Simulation summary

Task: estimate the r²SCAN+U result for BaMo2P3O12 (R-3c).
Answer: average partial charge on barium by Bader partitioning 1.72 e, average partial charge on molybdenum by Bader partitioning 2.33 e, average partial charge on phosphorus by Bader partitioning 3.90 e and average partial charge on oxygen by Bader partitioning -1.51 e

Task: estimate the r²SCAN result for La2PdCuGe4 (Amm2).
Answer: interband imaginary permittivity ε″ at 3 eV 14 and interband imaginary permittivity ε″ at 5 eV 8.1